Computed values

r²SCAN predicts that Cu3Au-type TiZn3 has a reflectivity (450 nm) of 35 %, a reflectivity (550 nm) of 40 %, a reflectivity (633 nm) of 54 % and a reflectivity (650 nm) of 55 %.

r2SCAN shifted to the HSE06 gap gives CsNa2Be6(BO3)5 (space group C2) a direct absorption onset at α = 1 μm⁻¹ of 6.91 eV, a theoretical energy difference ΔE (absorption onset minus band gap) of 0.72 eV, a direct absorption onset at α = 10 μm⁻¹ of 8.20 eV, a direct contribution to the absorption coefficient at 589 nm of 0.00 per μm and an ideal solar cell efficiency for a 0.5 μm thick absorber with direct absorption only of 0.0 %.

HSE06 predicts that monoclinic Tl2NiPtO6 (space group C2/m, no. 12) has a theoretical energy band gap of 0.9 eV.

r2SCAN+U gives Na2SrPuF8 (space group I-4m2) an atomic volume of 14 Å³ per atom.

r2SCAN+rVV10 gives monoclinic PdRhSe4 (space group P2/m, no. 10) an elastic constant C46 of -4.3 GPa.

r2SCAN+U gives RbCoFeF6 (space group P-1) an atomic volume of 16 Å³ per atom.

r²SCAN gives Mg6AgSn (space group P4/mmm) an atomic volume of 21 Å³ per atom.

r²SCAN predicts that orthorhombic YNi4Sn (space group Cmmm, no. 65) has an unscreened Drude plasma frequency ħω_p of 4.39 eV, an unscreened plasma energy (minimum over polarisation directions) of 4.05 eV, a lowest plasmon energy of 14.76 eV, a −ε′/ε″ (633 nm) of 0.55, a solar energy absorption of an opaque layer of 35 % and a visible light transmission (VLT) through a 10 nm film of 30 %.